{"compound": "Y,Ti-codoped polar orthorhombic (Pca2_1) HfO₂ with Y on 6.25% and Ti on 3.12% of the cation sites and compensating vacancies on 1.56% of the O sites", "system": "stress-free, one quasi-random Hf29Y2TiO63 cell, lowest unconstrained path found for polarization reversal in 32 formula units", "method": "DFT (r2SCAN)", "remark": "not checked against measurements", "transition-state energy for polarization switching, relative to the initial polar state [meV per formula unit]": 38.0}
{"compound": "Y,Ga-codoped polar orthorhombic (Pca2_1) ZrO₂ with Y on 3.12% and Ga on 3.12% of the cation sites and compensating vacancies on 1.56% of the O sites", "system": "stress-free, one quasi-random Zr30YGaO63 cell, uniform polarization reversal with the polar and spacer layers swapping roles", "method": "DFT-LDA", "remark": "not checked against measurements", "transition-state energy for polarization switching, relative to the initial polar state [meV per formula unit]": 28.3, "total energy change on polarization reversal with the dopant configuration frozen [meV per formula unit]": 15.6, "spontaneous polarization P_s (half the switched charge along c) [μC/cm2]": 49.9}
{"compound": "polar orthorhombic (Pca21) HfO2 with Sc on 3.12% of the cation sites and Nb on 3.12% of the cation sites", "system": "stress-free, one quasi-random Hf30ScNbO64 cell, uniform polarization reversal with the polar and spacer layers swapping roles", "method": "DFT (r2SCAN)", "remark": "not checked against measurements; another path to the same state is lower", "transition-state energy for polarization switching, relative to the initial polar state [meV per formula unit]": 59.1}
{"compound": "wurtzite GaN with 8.33% Lu on the cation sublattice", "system": "(0001) film at +1% biaxial strain, one quasi-random Ga44Lu4N48 cell, lowest unconstrained path found for polarization reversal in 48 formula units", "method": "DFT-LDA", "remark": "not checked against measurements", "transition-state energy for polarization switching, relative to the initial polar state [meV per formula unit]": 102.6}
{"compound": "wurtzite ZnO with 16.7% Mg on the cation sublattice", "system": "(0001) film at -1% biaxial strain, one quasi-random Zn40Mg8O48 cell, lowest unconstrained path found for polarization reversal in 48 formula units", "method": "HSE06 on r2SCAN+rVV10 geometries", "remark": "not checked against measurements", "transition-state energy for polarization switching, relative to the initial polar state [meV per formula unit]": 56.5}
{"compound": "Hf₀.₅Zr₀.₅O₂ (polar orthorhombic Pca2₁) doped with Mg on 3.12% of the cation sublattice and charge-balanced by vacancies on 1.56% of O sites", "system": "(111) film at -1% biaxial strain, one quasi-random Zr16Hf15MgO63 cell, uniform polarization reversal with oxygen crossing the cation planes, through Pbcm", "method": "DFT (PBEsol)", "remark": "not checked against measurements", "transition-state energy for polarization switching, relative to the initial polar state [meV per formula unit]": 142.4, "total energy change on polarization reversal with the dopant configuration frozen [meV per formula unit]": 1.1, "spontaneous polarization P_s (half the switched charge along c) [μC/cm2]": 65.2}
{"compound": "Mg and Hf co-doped wurtzite AlN (4.17% and 4.17% of cation sites, respectively)", "system": "stress-free, one quasi-random Al44Mg2Hf2N48 cell, lowest unconstrained path found for polarization reversal in 48 formula units", "method": "DFT-LDA", "remark": "not checked against measurements", "transition-state energy for polarization switching, relative to the initial polar state [meV per formula unit]": 88.3}
{"compound": "V/N co-substituted polar orthorhombic HfO₂, V at 6.25% of the cation sublattice and N at 3.12% of the anion sublattice", "system": "stress-free, one quasi-random Hf30V2O62N2 cell, uniform polarization reversal with oxygen crossing the cation planes, through Pbcm", "method": "DFT (PBEsol)", "remark": "not checked against measurements", "transition-state energy for polarization switching, relative to the initial polar state [meV per formula unit]": 148.5, "total energy change on polarization reversal with the dopant configuration frozen [meV per formula unit]": 0.2, "spontaneous polarization P_s (half the switched charge along c) [μC/cm2]": 71.2}
{"compound": "polar o-HfO₂ co-doped on the cation sublattice with Gd (6.25%) and Ta (6.25%)", "system": "stress-free, one quasi-random Hf28Gd2Ta2O64 cell, lowest unconstrained path found for polarization reversal in 32 formula units", "method": "HSE06 on r2SCAN+rVV10 geometries", "remark": "not checked against measurements", "transition-state energy for polarization switching, relative to the initial polar state [meV per formula unit]": 65.0}
{"compound": "Y,Ga-codoped polar orthorhombic (Pca2_1) ZrO₂ with Y on 6.25% and Ga on 6.25% of the cation sites and compensating vacancies on 3.12% of the O sites", "system": "stress-free, one quasi-random Zr28Y2Ga2O62 cell, lowest unconstrained path found for polarization reversal in 32 formula units", "method": "r2SCAN+rVV10", "remark": "not checked against measurements", "transition-state energy for polarization switching, relative to the initial polar state [meV per formula unit]": 59.7}
{"compound": "polar orthorhombic (Pca21) Hf₀.₅Zr₀.₅O₂ with Ti on 6.25% of the cation sites", "system": "(111) film at -1% biaxial strain, one quasi-random Hf15Zr15Ti2O64 cell, uniform polarization reversal with oxygen crossing the cation planes, through Pbcm", "method": "DFT-LDA", "remark": "not checked against measurements", "transition-state energy for polarization switching, relative to the initial polar state [meV per formula unit]": 127.4, "total energy change on polarization reversal with the dopant configuration frozen [meV per formula unit]": -1.0, "spontaneous polarization P_s (half the switched charge along c) [μC/cm2]": 65.9}
{"compound": "polar o-HfO₂ co-doped on the cation sublattice with Gd (6.25%) and Nb (6.25%)", "system": "stress-free, one quasi-random Hf28Gd2Nb2O64 cell, lowest unconstrained path found for polarization reversal in 32 formula units", "method": "DFT-LDA", "remark": "not checked against measurements; its saddle is one of uniform reversal", "transition-state energy for polarization switching, relative to the initial polar state [meV per formula unit]": 51.1}
{"compound": "ZrO₂ (polar orthorhombic Pca2₁) doped with Ca on 3.12% of the cation sublattice and charge-balanced by vacancies on 1.56% of O sites", "system": "(111) film at -2% biaxial strain, one quasi-random Zr31CaO63 cell, lowest unconstrained path found for polarization reversal in 32 formula units", "method": "DFT-LDA", "remark": "not checked against measurements", "transition-state energy for polarization switching, relative to the initial polar state [meV per formula unit]": 20.2}
{"compound": "wurtzite AlN with 8.33% Lu on the cation sublattice", "system": "(0001) film at 0% biaxial strain, one quasi-random Al44Lu4N48 cell, uniform polarization reversal through the layered hexagonal structure", "method": "DFT (r2SCAN)", "remark": "not checked against measurements", "transition-state energy for polarization switching, relative to the initial polar state [meV per formula unit]": 407.2, "total energy change on polarization reversal with the dopant configuration frozen [meV per formula unit]": 0.3, "spontaneous polarization P_s (half the switched charge along c) [μC/cm2]": 128.0}
{"compound": "Gd,Ge-codoped polar orthorhombic (Pca2_1) ZrO₂ with Gd on 6.25% and Ge on 3.12% of the cation sites and compensating vacancies on 1.56% of the O sites", "system": "stress-free, one quasi-random Zr29Gd2GeO63 cell, uniform polarization reversal through the tetragonal structure", "method": "DFT (PBEsol)", "remark": "not checked against measurements; probably an upper bound", "transition-state energy for polarization switching, relative to the initial polar state [meV per formula unit]": 28.7}
{"compound": "Hf₀.₅Zr₀.₅O₂ (polar orthorhombic Pca2₁) doped with Ca on 3.12% of the cation sublattice and charge-balanced by vacancies on 1.56% of O sites", "system": "(111) film at +1% biaxial strain, one quasi-random Zr16Hf15CaO63 cell, uniform polarization reversal with the polar and spacer layers swapping roles", "method": "r2SCAN+rVV10", "remark": "not checked against measurements", "transition-state energy for polarization switching, relative to the initial polar state [meV per formula unit]": 49.7, "total energy change on polarization reversal with the dopant configuration frozen [meV per formula unit]": 13.5, "spontaneous polarization P_s (half the switched charge along c) [μC/cm2]": 47.6, "out-of-plane component of the spontaneous polarization (P_s) [μC/cm2]": 27.4}
{"compound": "Gd,Ti-codoped polar orthorhombic (Pca2_1) ZrO₂ with Gd on 6.25% and Ti on 3.12% of the cation sites and compensating vacancies on 1.56% of the O sites", "system": "stress-free, one quasi-random Zr29Gd2TiO63 cell, uniform polarization reversal with the polar and spacer layers swapping roles", "method": "DFT-LDA", "remark": "not checked against measurements", "transition-state energy for polarization switching, relative to the initial polar state [meV per formula unit]": 16.9, "total energy change on polarization reversal with the dopant configuration frozen [meV per formula unit]": 9.8, "spontaneous polarization P_s (half the switched charge along c) [μC/cm2]": 49.0}
{"compound": "polar orthorhombic (Pca21) Hf0.5Zr0.5O2 with Sc on 6.25% of the cation sites and compensating vacancies on 1.56% of the O sites", "system": "(001) film at +3% biaxial strain, one quasi-random Hf15Zr15Sc2O63 cell, uniform polarization reversal with the polar and spacer layers swapping roles", "method": "r2SCAN+rVV10", "remark": "not checked against measurements; the path passes a structure below both polar states; probably an upper bound", "transition-state energy for polarization switching, relative to the initial polar state [meV per formula unit]": 7.4}
{"compound": "polar orthorhombic (Pca21) Hf0.5Zr0.5O2 with Ge on 6.25% of the cation sites", "system": "(111) film at -2% biaxial strain, one quasi-random Hf15Zr15Ge2O64 cell, uniform polarization reversal through the tetragonal structure", "method": "DFT (PBEsol)", "remark": "not checked against measurements; the tetragonal structure is distorted", "transition-state energy for polarization switching, relative to the initial polar state [meV per formula unit]": 19.4, "total energy change on polarization reversal with the dopant configuration frozen [meV per formula unit]": -2.2, "spontaneous polarization P_s (half the switched charge along c) [μC/cm2]": 49.2}
{"compound": "polar orthorhombic (Pca21) ZrO2 with Gd on 6.25% of the cation sites and Ta on 6.25% of the cation sites", "system": "stress-free, one quasi-random Zr28Gd2Ta2O64 cell, lowest unconstrained path found for polarization reversal in 32 formula units", "method": "r2SCAN+rVV10", "remark": "not checked against measurements; its saddle is one of uniform reversal", "transition-state energy for polarization switching, relative to the initial polar state [meV per formula unit]": 29.3}
{"compound": "wurtzite AlN with 16.7% Cr on the cation sublattice", "system": "stress-free, one quasi-random Al40Cr8N48 cell, lowest unconstrained path found for polarization reversal in 48 formula units", "method": "r2SCAN+rVV10", "remark": "not checked against measurements; an electronic state is unsure", "transition-state energy for polarization switching, relative to the initial polar state [meV per formula unit]": 79.7}
{"compound": "polar orthorhombic (Pca21) ZrO2 with Sc on 6.25% of the cation sites and compensating vacancies on 1.56% of the O sites", "system": "(111) film at +1% biaxial strain, one quasi-random Zr30Sc2O63 cell, uniform polarization reversal with the polar and spacer layers swapping roles", "method": "DFT-LDA", "remark": "not checked against measurements", "transition-state energy for polarization switching, relative to the initial polar state [meV per formula unit]": 26.9, "total energy change on polarization reversal with the dopant configuration frozen [meV per formula unit]": 11.0, "spontaneous polarization P_s (half the switched charge along c) [μC/cm2]": 49.2}
{"compound": "wurtzite AlN with Gd on 33.3% of the cation sites", "system": "(0001) film at -1% biaxial strain, one quasi-random Al32Gd16N48 cell, uniform polarization reversal through the layered hexagonal structure", "method": "DFT-LDA", "remark": "not checked against measurements", "transition-state energy for polarization switching, relative to the initial polar state [meV per formula unit]": 411.1, "total energy change on polarization reversal with the dopant configuration frozen [meV per formula unit]": 3.1}
{"compound": "Hf₀.₅Zr₀.₅O₂ (polar orthorhombic Pca2₁) doped with Gd on 6.25% of the cation sublattice and charge-balanced by vacancies on 1.56% of O sites", "system": "(001) film at -1% biaxial strain, one quasi-random Hf15Zr15Gd2O63 cell, uniform polarization reversal through the tetragonal structure", "method": "DFT-LDA", "remark": "not checked against measurements", "transition-state energy for polarization switching, relative to the initial polar state [meV per formula unit]": 38.9, "total energy change on polarization reversal with the dopant configuration frozen [meV per formula unit]": 20.2, "spontaneous polarization P_s (half the switched charge along c) [μC/cm2]": 53.0}